* amorphous-phase Nb2O5, reaction Nb-O + HBr → Nb-Br + H-O of one molecule with one Nb-O bond, reaction product for a single bond of length 3.39 Å selected for low TS energy, target Nb bound to 5 O, departing O bound to 2 Nb at 113° and 134° from the bond: r2SCAN+rVV10 (remark: a learned potential made the glass; other bonds change too; the molecule falls apart with no barrier; the attacked bond doesn't fully break) Bader effective charge of the Nb being attacked 2.73 e, Bader charge on the leaving O atom -1.27 e, Bader charge q of the Br from the incoming molecule -0.58 e, QTAIM charge of the transferred H atom 0.66 e